1. a regular Al-Sn bond near the interface of amorphous Al2O3 on SnO(001), 0.7 Å into the SnO from interface 1, total charge 0, reaction: Al-Sn + H2O → Al-OH + H-Sn: r2SCAN+rVV10 (remark: one path at one site in one model; an end point may not be fully relaxed; the reactants have a lower arrangement; only H's modes are counted; not checked against measurements) ΔZPE of the forward barrier for H -0.168 eV, zero-point energy contribution to the forward reaction barrier for deuterium -0.119 eV, zero-point vibrational energy correction to the reverse activation barrier, ordinary hydrogen (¹H) -0.067 eV, ΔE$_{ZPE}$,rev (D) -0.047 eV, zero-point vibrational energy (ZPVE) correction to the energy of reaction, with H -0.101 eV, zero-point energy contribution to ΔE of reaction, with deuterium -0.072 eV
2. the aqueous cleavage of the Si-N bond of Si(OH)3-N(CH3)2 (a cluster model of SiCN) by water (helped by H3PO4), 3 further explicit waters, etchant at 1 mol/L, associative path: PBE0-D3(BJ)/SMD//B3LYP-D4 (remark: this method missed its lab check; ωB97M-V's Si-N barriers are far below those from measured etch rates) activation free energy at 25 °C (largest rise from the reactants or any earlier minimum, on or off the pathway) 28.5 kJ/mol, log10 of the Eyring rate constant per bond (s⁻¹) at 25 °C and 1 M etchant 7.8